Calculated properties

hafnium ditelluride in P-3m1 / rev-vdW-DF2 / density of states N(E) averaged over approximately E_F ± 0.2 eV 0.247 states/eV per atom / mean Fermi speed 4.146 10⁵ m/s
Cu2NiWO6 in R3 / DFT-r2SCAN (remark: doubtful: the run may have ended in a false, metastable or unconverged electronic or spin state) / density of states N(E) averaged over approximately E_F ± 0.2 eV 0.941 states/eV per atom / near-E_F spin polarization -1.39 % / highest spin magnetic moment among all atomic sites 0.377 Bohr magnetons
NbMo3 in Cmmm / r2SCAN+SOC / density of states N(E) averaged over approximately E_F ± 0.2 eV 0.469 states/eV per atom / mean Fermi speed 7.386 10⁵ m/s
WAg in Pmma / DFT-PBE / density of states N(E) averaged over approximately E_F ± 0.2 eV 0.732 states/eV per atom / mean Fermi speed 4.248 10⁵ m/s
Ba2HfNbO6 in P4/mmm, +6.75% shear deformation between [001] and [110] / DFT-PBEsol / density of states N(E) averaged over approximately E_F ± 0.2 eV 0.217 states/eV per atom / energy difference ΔE with respect to the unstrained lattice 17.13 meV/atom / shear stress τ 5.861 GPa
NbVN2 in Pmma, (010) in-plane biaxial strain of +1% / rev-vdW-DF2 / density of states N(E) averaged over approximately E_F ± 0.2 eV 0.306 states/eV per atom
Hf2CH in R-3m / DFT-r2SCAN / density of states N(E) averaged over approximately E_F ± 0.2 eV 0.482 states/eV per atom / mean Fermi speed 4.467 10⁵ m/s
CaFeCoP2 in I-4m2 / DFT-PBE / density of states N(E) averaged over approximately E_F ± 0.2 eV 0.548 states/eV per atom
CoNiSi in F-43m / DFT-PBEsol / density of states N(E) averaged over approximately E_F ± 0.2 eV 1.542 states/eV per atom / mean Fermi speed 1.946 10⁵ m/s / near-E_F spin polarization -60.68 % / Voigt–Reuss–Hill shear modulus 15.81 GPa / C11 195.0 GPa / C12 167.7 GPa
D022 tantalum trialuminide / DFT-PBEsol / density of states N(E) averaged over approximately E_F ± 0.2 eV 0.158 states/eV per atom / mean Fermi speed 3.522 10⁵ m/s / intraband plasma frequency ω_p (isotropic average) 2.000 eV / bare in-plane plasma frequency ω_p,ab 1.952 eV / unscreened plasma frequency along c 2.094 eV / ⟨ρλ⟩ (orientational average) 48.02 10⁻¹⁶ Ω m²
Ge2V2Te5 in P-3m1, (0001) in-plane biaxial strain of -1.5% / DFT-r2SCAN / density of states N(E) averaged over approximately E_F ± 0.2 eV 0.673 states/eV per atom / near-E_F spin polarization 91.09 % / highest spin magnetic moment among all atomic sites 2.233 Bohr magnetons
TaPtSe4 in P2/m / PBE+D3(BJ) / density of states N(E) averaged over approximately E_F ± 0.2 eV 0.565 states/eV per atom